Compound & Case & Method & Remark & EV(doped) − EV(undoped) with the host cores aligned [eV] & Spectral weight retained by the valence band edge [%] & VBM weight on Hf [%] & ΔEC on doping (host-core aligned) [eV] & Remaining spectral weight at the bottom of the conduction band [%] & Hf character at the bottom of the conduction band [%] \\
\hline
Zn2SnO4 (P4122) doped with Hf on 6.25% of the Sn sites (7.7×10²⁰ cm⁻³) & periodic charge-neutral doping, pristine r2SCAN lattice constants, SOC not included & LAK on r²SCAN geometries & not checked against measurements & -0.005 & 100 & 0.1 & 0.072 & 98 & 0.5 \\